{"compound": "GaInSeTe", "space_group": "R3m, #160", "system": "free-standing 2D crystal, 2L", "method": "HSE06@PBE", "calculated direct band gap [eV]": 0.869}
{"compound": "HfZr2Se6", "space_group": "R-3", "method": "PBE+D3(BJ)", "remark": "doubtful: the gap is so narrow that the bands may be crossed or inverted", "calculated direct band gap [eV]": 0.936}
{"compound": "(100)-oriented HfO4Sn surface", "space_group": "C2/m, #12", "system": "film thickness 10.5 Å", "method": "DFT-r2SCAN", "calculated direct band gap [eV]": 2.674}
{"compound": "Sn2S3Se", "space_group": "Pmc21", "system": "sheet, 1 layer", "method": "PBE0@PBE", "calculated direct band gap [eV]": 2.585}